Simulation summary

* strontium (Sr) (space group Im-3m), (110) slab, 16.5 Å film: DFT-PBEsol work function 2.55 eV [measured: Sr (Fm-3m): work function = 2.74 eV (approximate, photoelectric threshold)]
* phi-AgIn2 (space group I4/mcm), (101) surface, 4.5 Å film: DFT-PBE work function 4.02 eV